Within HISS, the (100) surface plane of Ga2 Ti1 Zr2 (No. 127) (10.5 Å thick film) is found to have a magnetization M of 0.54 μB/atom. Cu2 Hg1 S1 Se3 Si1 (No. 8) was studied in DFT (PBEsol), where its min. optical phonon freq. at Γ (imag. as negative) equals 34.20 1/cm. A (10-10) film of Sr2Cu3Al6 (about 13 Å thick (on the ordered crystal's own axes), with Au for the outermost Cu) was studied in MGGAC, where its vacuum work function equals 3.23 eV. Mg1 Pd3 Sc1 Y1 (No. 139) was studied in vdW-DF2, where its N(E) within ~0.4 eV of E<sub>F</sub> equals 0.568 states/eV per atom. Within DFT (PBEsol), the (110) surface of FePt4Pd4 (I4/mmm) (11.6 Å film) is found to have a magnetization M of 0.56 μB/atom. Within DFT (PBEsol), the (110) surface of Ti3GaC (C2/m) (8.9 Å film) is found to have a vacuum work function of 3.11 eV. Within PET-OMAD-S (machine-learned potential), Au5 Sc1 (No. 189) is found to have a min. optical phonon freq. at Γ (imag. as negative) of 53.41 1/cm. Within DFT (PBEsol), Ga1 Sb2 Zr6 (No. 189) is found to have a Debye temperature from elastic constants of 347.5 K. Within r2SCAN+D3(BJ)-ATM, the (100) surface plane of Be3 O4 Zn1 (No. 121) (8.0 Å thick film) is found to have a surface energy per unit area of 3.43 J/m^2. Co1 Cu1 Sn4 (No. 123) was studied in HSE06 hybrid DFT, where its calculated band gap equals 0.00 eV. The (110) surface plane of Ge1 O6 Ti2 (No. 15) (7.7 Å thick film) was studied in HSE06 hybrid DFT, where its electron affinity χ equals 3.82 eV. Within MACE-MPA-0+D3(BJ) (machine-learned potential), In substituting for Ta (3-fold site) in Ba5Ta4O15 (P-3m1) (1 in 4) is found to have a substitutional energy of 8.25 eV. Within r2SCAN+D4, a Cs<sub>Ba</sub> center (12-fold site) in Ba2 In1 Sr1 (No. 99) (1 out of 16) is found to have a N(E) within ~0.4 eV of E<sub>F</sub> of 1.108 states/eV per atom. Within r2SCAN meta-GGA, Al5 Co2 Cu2 Pt1 (No. 12) is found to have a ΔH<sub>f</sub> of -0.47 eV/atom. A neutral H interstitial in PdBiSe (P213) (24-atom cell, from the pure elements) was studied in optB88-vdW (remark: doubtful: it includes the strain energy of another functional's geometry), where its formation energy E<sub>f</sub> equals 0.90 eV. A Cu<sub>Si</sub> center in orthorhombic SiS<sub>2</sub> (1 out of 12) was studied in HLE17, where its net magnetic moment of the simulation cell (spin only) equals 0.988 μB and its maximum atom-resolved spin moment equals 0.145 μB. Ge8 S1 Se1 Sn4 Te10 (No. 8) was studied in DFT (PBEsol) (remark: doubtful: the cells may differ in a second way, such as a distortion that only some of them made, so their differences needn't come from the stated change), where its hole effective mass m<sub>h</sub>* harmonically averaged over directions equals 0.401 mₑ. A neutral Y vacancy in Mg2Y2Cu (C2/c) (30-atom cell) was studied in SG4, where its N(E) within ~0.4 eV of E<sub>F</sub> equals 0.876 states/eV per atom. Within MACE-MPA-0 (machine-learned potential), As2 In3 P1 (No. 164) is found to have a min. optical phonon freq. at Γ (imag. as negative) of 55.54 1/cm. Within r2SCAN meta-GGA, a sheet of SrO4Cl2 is found to have an electron affinity χ of 1.61 eV. Within GLLB-SC, the (100) surface plane of As2 Pt1 Rb2 (No. 63) (6.6 Å thick film) is found to have a calculated direct gap E<sub>g</sub>,dir of 2.562 eV. Within r2SCAN meta-GGA, Zr2InN (Cmcm) is found to have a ΔH<sub>f</sub> of -1.15 eV/atom. Co3 Ge1 Ti2 (No. 194) was studied in HISS, where its N(E) within ~0.4 eV of E<sub>F</sub> equals 0.538 states/eV per atom. The (11-20) surface plane of Cu3 Ni1 (No. 187) (7.5 Å thick film) was studied in DFT-LDA, where its N(E) within ~0.2 eV of E<sub>F</sub> equals 0.636 states/eV per atom, its DOS spin polarization near E<sub>F</sub> equals -22.18 % and its maximum atom-resolved spin moment equals 0.435 μB. Within HSEsol, a S<sub>Sn</sub> center in antiperovskite Sr<sub>3</sub>SnO (1 out of 8) is found to have a net magnetic moment of the simulation cell (spin only) of 1.996 μB and a maximum atom-resolved spin moment of 0.024 μB. Within PBEsol+DMFT, Au4 Fe1 Mn1 Pd3 (No. 8) is found to have a maximum PM-phase persistent d-shell moment of 4.091 μB and a largest unscreened (instantaneous) d-shell local moment of 4.165 μB. Within WC, Al1 In1 Mg1 Te4 (No. 40) (remark: doubtful: it includes the strain energy of another functional's geometry) is found to have a ΔH<sub>f</sub> of -0.45 eV/atom. Within PET-OMat-S (machine-learned potential), Pb1 S1 Sn1 Te1 (No. 8) is found to have a ΔH<sub>f</sub> of -0.40 eV/atom. When undoped Se (P3121) is measured, the band gap is 1.8 eV (298 K). Within r2SCAN+D3(BJ), a neutral Se<sub>i</sub> center in Se (No. 19) (32-site supercell) is found to have a calculated width of the largest electronic gap close to E<sub>F</sub> of 1.458 eV and a calculated highest occupied to lowest unoccupied eigenvalue gap of 1.458 eV. Within r2SCAN meta-GGA, SnGeSi2O8 (P2) is found to have a calculated width of the largest electronic gap close to E<sub>F</sub> of 3.787 eV and a calculated highest occupied to lowest unoccupied eigenvalue gap of 3.787 eV. Within mTASK, Pd1 Se3 Sn1 (No. 12) is found to have a calculated width of the largest electronic gap close to E<sub>F</sub> of 1.352 eV and a calculated highest occupied to lowest unoccupied eigenvalue gap of 1.352 eV. half-Heusler TiNiGe (F-43m) was studied in MACE-MPA-0 (machine-learned potential), where its isotropic shear modulus μ (Hill approximation) equals 66.22 GPa, its Young's modulus E in the Hill approximation equals 171.4 GPa, its C11 equals 211.5 GPa, its C12 equals 102.6 GPa, its C44 equals 75.49 GPa and its Poisson's ratio (Voigt–Reuss–Hill average) equals 0.294.